Computed values

1. orthorhombic Sr₂CdSb₂(100) (Cmc2₁, no. 36), d_slab = 9.5 Å: LDA electron affinity χ 3.52 eV
2. KAg3Te2 (C2/m), (110) surface, 13.0 Å film: HSE06 electron affinity χ 3.10 eV
3. rhombohedral InSbSeTe₂ (R3̄m, no. 166), nanosheet, 1L: rev-vdW-DF2 (remark: doubtful) electron affinity χ 5.04 eV
4. rhombohedral YI₃ (R3̄, no. 148), nanosheet, 1L: SCAN+rVV10 electron affinity χ 3.46 eV